Computed values

## F⁻-mediated splitting of ScF₂(H₂O)-OSc(OH)₂(H₂O) (Sc₂O₃ model cluster) at its Sc–O bond under aqueous conditions, 3 added explicit waters, c(etchant) = 1 mol/L, via initial addition of the new group to the metal
ωB97M-V/C-PCM//B3LYP-D4 results
remark: this method missed its lab check; includes the metal's uptake of water; the metal may hold too few waters; forms with a further bridge, which can be much lower, were left out
relative Gibbs energy of the post-reaction complex (25 °C, separated reactants as zero): -121.2 kJ mol⁻¹

## the aqueous cleavage of the Zr-O bond of Zr(OH)3-OZr(OH)3 (a cluster model of ZrO2) by HF2⁻ with NH4⁺, 3 further explicit waters, etchant at 1 mol/L, its parts already together, a path on which the metal first binds the new group
ωB97M-V/C-PCM//B3LYP-D4 results
remark: this method missed its lab check; includes the metal's uptake of water; the metal may hold too few waters; forms with a further bridge, which can be much lower, were left out
relative Gibbs energy of the post-reaction complex (25 °C, separated reactants as zero): -185.2 kJ mol⁻¹

## NH₃-assisted Si(NHSiH₃)(NH₂)₂-NHSiH₃ + H2O reaction (aqueous Si–N cleavage, silicon nitride cluster model), with 3 extra explicit water molecules and 1 M etchant, via an associative route
ωB97M-V/C-PCM//B3LYP-D4 results
remark: this method missed its lab check
relative Gibbs energy of the post-reaction complex (25 °C, separated reactants as zero): -12.0 kJ mol⁻¹

## cleavage of the Sc-O bond in Sc(OH)₂(H₂O)-OSi(OH)₃ (a model cluster for Sc silicate) by aqueous H₃PO₄, 3 added explicit waters, c(etchant) = 1 mol/L, via initial addition of the new group to the metal
ωB97M-V/C-PCM//B3LYP-D4 results
remark: this method missed its lab check; includes the metal's uptake of water; the metal may hold too few waters; forms with a further bridge, which can be much lower, were left out
relative Gibbs energy of the post-reaction complex (25 °C, separated reactants as zero): -92.5 kJ mol⁻¹